compound; symmetry; system; method; result
WMoN2; P3m1; +5.4% shear strain between [11-20] and [1-100]; revTPSS; DOS near E_F (about ±0.2 eV) 0.353 states/eV per atom
Mg2CdZn3O6; Cm; biaxially strained by -0.5% in the (001) plane; PBEsol; CBM effective mass 0.19 m₀